Computed values

rhombohedral Sb (space group R-3m) | LAK | density of states within about 0.4 eV of the Fermi level 0.145 states/eV per atom
NbN, (11-20)-oriented film, about 9 Å thick, with Ga for the outermost Nb | PBE | density of states within about 0.2 eV of the Fermi level 0.264 states/eV per atom
Nb2AsP(010) surface (space group Imm2, no. 44), 6.8 Å film | PBE | density of states within about 0.2 eV of the Fermi level 0.648 states/eV per atom
Al5P3As2 (space group Cm, no. 8), neutral phosphorus vacancy defect (VP) (site 3 of 3), 30-atom cell | PBEsol | mean outward shift of the defect site's first shell of neighbours -0.205 Å | largest shift of a host atom 0.375 Å